Calculated properties

the reaction Ni(CH2CHCH2)(Cp)* → Ni(CH2CHCH)(Cp)* + H* on Si-terminated NiSi2(111) precovered with 5.2 I per nm², 1.15 nm² cell
functional: RPBE//rev-vdW-DF2
remark: the barrier may be too high, as the path starts above the reactants' lowest state; the barrier may be too low, as DFT didn't follow the whole path; it binds differently on the clean surface
change in apparent activation energy relative to the clean surface, both measured from the gas phase: 0.93 eV

Ti diffusion along the Σ11 (332)[1-10] symmetric tilt grain boundary in bcc Mo
functional: GGA-PBEsol
remark: the same calculation in r2SCAN missed its lab check
diffusion barrier of the Ti_MoV_Mo pair along [1-10]: 1.84 eV
diffusion barrier of the Ti_MoV_Mo pair along [11-3]: 1.49 eV
Ti interstitial/interstitialcy migration energy, [1-10] direction: 1.00 eV
Ti interstitial/interstitialcy migration energy, [11-3] direction: 0.67 eV

substitutional nitrogen (N_O) near the interface in an amorphous HfO2-on-InGa3Zn2O8 stack, both layers amorphous, 2.3 Å into the amorphous InGa3Zn2O8 from interface 1
functional: HISS
remark: one site in one model; the glass itself may hold the carrier; includes a wider rearrangement of the stack; the same calculation in HSE06 missed its lab check
(0/-1) charge transition level above the a-InGa3Zn2O8 VBM: 3.49 eV

bare θ-TaN(0001), ending in Ta, surface Ta atom (bonded to 3 N, and to O of the adsorbate; level with the adsorbate-free surface's top heavy atom; one of 2 alike) beside reacted HCOOH (split into CH2O (on Ta) and O (on Ta)), coverage 1.12 per nm²
functional: r2SCAN+rVV10
remark: the surface is metastable, as it has a lower form; other products may be lower
d_min(Ta–N): 2.24 angstrom
distance from Ta to its farthest bonded N neighbor: 2.25 angstrom
surface–adsorbate Ta–O bond length: 2.02 angstrom

aqueous-phase hydrolysis of the Si-O linkage by water in the Si(OH)2F-OSi(OH)3 cluster representing SiO2, 4 further explicit waters, in pure water, associative path
functional: ωB97M-V/SMD//B3LYP-D4
remark: this method missed its lab check
electronic energy ΔE of the third reaction intermediate (adduct) measured from the separated reactants: -34.9 kJ/mol
electronic energy of the fourth transition state (Si–O bond breaking) with respect to the isolated reactants: -27.0 kJ/mol
electronic energy of the exit-channel complex relative to the separated-reactant asymptote: -56.3 kJ/mol

amorphous Ga-Zn oxide (Ga:Zn = 2:1), O atom (bonded to 2 Ga and 1 Zn at 1.84 to 1.91 Å), defect-free, quenched sample 8
functional: LAK on r2SCAN geometries
remark: such values missed their lab check; a learned potential made the glass
¹⁷O quadrupole coupling constant (C_Q): 4.64 MHz

aqueous Ge–Si oxidation reaction between H2O2 and the Ge(OH)F2–SiH3 molecular cluster model of SiGe, 3 further explicit waters, etchant at 1 mol/L, multistep oxidation
functional: ωB97M-V/SMD//B3LYP-D4
remark: this method missed its lab check; probably too high, as this functional overestimates saddles with a long O-O bond; ωB97M-V's barriers for Ge and SiGe are far above those from measured etch rates
gas-phase electronic component of the free-energy barrier at 25 °C: 148.9 kJ/mol
implicit-solvent correction to the activation free energy at 25 °C: -35.8 kJ/mol
zero-point component ΔE_ZPE of the Gibbs activation energy at 25 °C: -13.0 kJ/mol
thermal enthalpy contribution to ΔG‡ at 25 °C: 2.0 kJ/mol
−TΔS contribution to ΔG‡ at 25 °C: -5.6 kJ/mol

pristine NiAl(110), ordered monolayer of the amine C12H27N (R-NH2 → RNH2*, R = dodecyl), 4.33 molecules per nm², 1 per cell
functional: optB88-vdW on rev-vdW-DF2 geometries
remark: not checked against measurements
grafting energy per molecule from the vapour onto the ungrafted surface (favourable when negative): -2.10 eV

step with initial state cyclo[CCHCHCHCHCH]* and final state CHCHCHCHCHC* on Co (0001)
functional: harmonic transition-state theory on r2SCAN+rVV10//rev-vdW-DF2
remark: the same calculation in rev-vdW-DF2 missed its lab check on barriers; its magnetic state may differ from rev-vdW-DF2's
log10 of the reverse rate coefficient in s⁻¹ at 300 °C: 8.7

gaseous WS2, name: tungsten disulfide
functional: G0W0@ωB97X-D3(BJ)//ωB97X-D3(BJ)
remark: not checked against measurements; a ground state's spin is unsure
negative of the energy of occupied level 7 relative to vacuum, counted from the highest, degenerate levels grouped: 11.0 eV
negative of the energy of occupied level 8 relative to vacuum, counted from the highest, degenerate levels grouped: 11.0 eV
negative of the energy of occupied level 9 relative to vacuum, counted from the highest, degenerate levels grouped: 11.6 eV
negative of the energy of occupied level 10 relative to vacuum, counted from the highest, degenerate levels grouped: 12.0 eV
negative of the energy of occupied level 11 relative to vacuum, counted from the highest, degenerate levels grouped: 20.5 eV
negative of the energy of occupied level 12 relative to vacuum, counted from the highest, degenerate levels grouped: 20.8 eV

MeOH adsorbed on GaN(0001), with three Cl for every four top Ga atoms, coverage 0.95 per nm², reacted: its O on 1 Ga, Cl came loose from the slab, and in the surface 6 Ga-Cl bonds opened and 2 Ga-Cl bonds formed
functional: HSE06-D3//r2SCAN+rVV10
remark: not checked against measurements; the slab has an unscreened polarization field; other products may be lower
reactive adsorption energy relative to the gas-phase molecule (negative = exothermic): -0.75 eV

diamond cubic silicon (Fd-3m), Sb_Si–Te_Si pair, charge 0, spin 1/2, about C3v symmetry, nucleus: Sb with 3 Si at 2.54 Å and 1 Te at 3.25 Å, part of the defect, 4.05 Å from the atom with the most spin
functional: r2SCAN on HSE06 geometries
remark: the cell is far too small for this state; rough, as it's sensitive to the k-mesh; the isotropic part lacks core polarization; in a test radical the isotropic part was over 25% off the all-electron value
isotropic ¹²¹Sb hyperfine coupling constant: -7.89 MHz
¹²¹Sb dipolar hyperfine coupling T (A∥ = a_iso + 2T): 2.00 MHz

acidic hydrolysis of GeH3-OH at the Ge-O bond by H3O⁺ in aqueous solution, 3 further explicit waters, etchant at 1 mol/L, associative path
functional: ωB97M-V/C-PCM//B3LYP-D4
remark: this method missed its lab check
effective activation Gibbs energy at 25 °C (maximum rise above the lowest preceding minimum, reactants included): 33.4 kJ/mol
log10 k (Eyring, per bond, k in s⁻¹, 25 °C, 1 M etchant): 6.9

reaction Rh(CH2CHCHCH2)(Cp)* → Rh(Cp)* + CH2CHCHCH2* on Rh(111) precovered with 5.7 NH per nm², 1.57 nm² cell
functional: harmonic transition-state theory on optB88-vdW//rev-vdW-DF2
remark: the same calculation in rev-vdW-DF2 missed its lab check on clean surfaces' barriers; an adsorbate's ring lies on the surface, and has nearly left its metal; an adsorbed state may be short-lived; the barrier may be too high, as the path starts above the reactants' lowest state; the saddle has no imaginary mode on a rigid slab; DFT didn't follow the whole path; may be too fast, as any rise to the separated fragments isn't counted
log₁₀ of the forward rate constant k_f (s⁻¹) at 200 °C: 4.4
log₁₀ of the forward rate constant k_f (s⁻¹) at 300 °C: 5.9
log₁₀ of the forward rate constant k_f (s⁻¹) at 400 °C: 7.0

gas-phase dissociation GaCl3(NCMe) → GaCl2(NCMe) + Cl, NCMe: acetonitrile
functional: CCSD(T)//ωB97X-D3(BJ)
remark: not checked against measurements
ΔE_diss(0 K): 4.49 eV

amorphous Ga-Zn mixed oxide with a molar Ga-to-Zn ratio of 1:2, O atom (bonded to 2 Ga and 2 Zn; 3.12 Å from the defect) at an O vacancy with one H 2.6 Å away (charge -1; as H on metal; the missing O was bonded to 4 Zn; the metals nearest to the vacant site are Zn at 1.5 Å, Zn at 1.6 Å, Zn at 1.8 Å, Zn at 2.1 Å and Zn at 3.5 Å)
functional: LAK on r2SCAN geometries
remark: such values missed their lab check; a learned potential made the glass; metals trap two of the electrons, and in HSE06 such forms are almost never as stable as charge +1
¹⁷O quadrupole coupling constant (C_Q): 2.07 MHz

amorphous In-Zn oxide (In:Zn = 5:1), O atom (bonded to 3 In and 1 Zn at 2.07 to 2.21 Å), defect-free, quenched sample 6
functional: r2SCAN with semicore states
remark: such values missed their lab check; a learned potential made the glass
¹⁷O quadrupole coupling constant (C_Q): 2.85 MHz

antipolar Pbca phase of HfO2 with Lu substituted on 6.25% of the cation sites and 1.56% of the O sites vacant for charge compensation, clamped to the polar phase's (001) plane at -2% biaxial strain, in its own lowest orientation, one quasi-random Hf30Lu2O63 cell
functional: r2SCAN+rVV10
cell volume normalised by the number of cation sites: 33.13 Å³
average in-plane stress (positive = tensile, negative = compressive): -0.1 GPa

Ni(CH2CHCH) on the Ni/Si-terminated NiSi(010) surface (b < a < c setting)
functional: r2SCAN+rVV10//rev-vdW-DF2
remark: the same calculation in rev-vdW-DF2 missed its lab check
formation energy referenced to solid Ni and gas-phase CH4 and H2: 1.95 eV

titanium silicon carbide (Ti3SiC2) (P6_3/mmc), Na hopping between interstitial positions
functional: PBEsol on r2SCAN geometries
remark: not checked against measurements
barrier to migration parallel to the (001) plane: 0.22 eV
upper bound on the 3D migration barrier: 6.40 eV
formation energy of the highest transition state for Na migration, referenced to bulk Na: 4.11 eV

Nb2O5 (amorphous), reaction Nb-O + CH3OH → Nb-OCH3 + H-O of one molecule with one Nb-O bond, at one 3.39 Å bond picked for a low transition state, with the attacked Nb bonded to 5 O, and the leaving O to 2 Nb at angles of 113° and 134° to the bond, at the transition state
functional: r2SCAN+rVV10
remark: a learned potential made the glass; other bonds change too; the attacked bond doesn't fully break
separation between the Nb under attack and the departing O: 3.37 angstrom
Nb–O distance (attacked atom to the molecule's O): 2.06 angstrom
O(molecule)–H(transferred) distance: 1.30 angstrom
r(leaving O···transferred H): 1.12 angstrom

amorphous In-Zn oxide (In:Zn = 1:2), O atom (neighbours In at 2.08 Å (which has 5 O), In at 2.15 Å (6 O), In at 2.16 Å (6 O); 2.51 Å from the defect) at interstitial H (charge -1; as H on metal; nearest metals In at 1.9 Å, Zn at 2.0 Å, In at 2.2 Å, In at 3.2 Å and In at 3.2 Å)
functional: HSE06 ΔSCF on r2SCAN geometries
remark: not checked against measurements; a learned potential made the glass; usually not the lowest form at this charge; without the cell's charged background, about 0.2 eV higher per unit of positive charge
XPS chemical shift ΔE_b of the O 1s level relative to its mean in the defect-free film: -1.07 eV

(001) SnF4 surface, reaction Sn* + 4 F* + 4 H2O(g) → Sn vacancy + Sn(OH)4(g) + 4 HF(g) at a top Sn atom (originally bonded to 6 F), 1.65 nm² cell
functional: ωB97M-V//r2SCAN+rVV10
remark: r2SCAN+rVV10 missed its lab check on which materials etch
overall reaction energy per removed atom: 5.34 eV

amorphous In-Ga-Zn oxide (In:Ga:Zn = 1:2:1), O atom (bonded to 2 Ga and 1 Zn; 3.06 Å from the defect) at an O vacancy (charge 0; the missing O was bonded to 2 Ga and 1 Zn; nearest metals Zn at 1.6 Å, Ga at 1.7 Å, Ga at 2.3 Å, Ga at 2.8 Å and Zn at 3.7 Å)
functional: r²SCAN
remark: such values missed their lab check; a learned potential made the glass
¹⁷O quadrupole coupling constant (C_Q): 5.69 MHz
asymmetry parameter of the nuclear quadrupole interaction: 0.47